DFT results

Experiment gives Si3N4 (amorphous) an electron affinity of 2.1 eV. At the DFT-PBEsol level, the (0001) β-Si₃N₄ surface (5.8 Å film) shows an electron affinity of 3.92 eV.
At the PET-OMat-S (machine-learned potential) level, TiCo₆Si₂Ge₄ (space group #187) shows a volume of 12.6 Å³/atom.
According to revPBE, a neutral Co-on-Cu antisite (next to 8 Al and 3 Co) in CoAgCu2Al6 (space group P3m1) (30-atom cell) has a density of states within about 0.4 eV of the Fermi level of 0.243 states/eV per atom.
According to SCAN, a neutral Al vacancy (next to 6 Al, 2 Ir, 2 Ni and 4 Ru) in Ru3IrNi2Al6 (space group P4mm) (24-atom cell, from the pure elements) (remark: doubtful: it includes the strain energy of another functional's geometry) has a formation energy of 4.41 eV.
According to DFT-PBE, a thin (010)-oriented layer of InGaAlAs₃ (about 10 Å thick ({100} on the underlying tetragonal axes)) has an ionization energy of 4.96 eV.
According to DFT-PBE, the (100) PbZnPF surface (space group #129) (7.9 Å film) (remark: doubtful: it includes the strain energy of another functional's geometry) has a surface energy of 0.41 J/m2.
According to PBE+D3(BJ), a 2D slab of CuSnO₂ (space group #99) (2 layers) (remark: doubtful) has a cleavage energy of 0.43 J/m2.
According to DFT (LDA), the (11-20) Ti₂NP surface (space group #166) (4.8 Å film) (remark: doubtful: it includes the strain energy of another functional's geometry) has a surface energy of 2.18 J/m2.
At the DFT-PBE level, a substitutional nitrogen impurity at the oxygen site (N_O) in BaTi₂As₂O (space group #123) (1 in 4) shows a substitution energy of 2.27 eV.
At the DFT-PBEsol level, a substitutional zinc impurity at the germanium site (Zn_Ge) in TiSi2-type TiGe₂ (1 in 24) shows a density of states within about 0.4 eV of the Fermi level of 0.418 states/eV per atom.
According to DFT-r2SCAN, GaAlAsP (space group I212121) has a bulk modulus of 81 GPa.
At the DFT-PBEsol level, a substitutional zinc impurity at the gallium site (Zn_Ga) (site 1 of 2) in InGa₂As₃ (space group #4) (1 in 8) (remark: doubtful) shows a substitution energy of 0.60 eV.